At the PBEsol level, the (11-20) surface of Sc4GaAlN2 (space group P-6m2) (8.0 Å film) shows a γ_surf of 1.61 J/m^2.